Simulation summary

- trigonal PtCuAl (P3̄m1, no. 164), (112̄0)-oriented surface, film 6.4 angstroms in thickness: DFT-PBEsol calculated band gap Eg 0.0 eV
- rock-salt LaSb (Fm-3m), neutral H interstitial, 32-atom cell: DFT-PBEsol electronic DOS in a window of about ±0.4 eV centered on the Fermi energy 0.286 states/eV per atom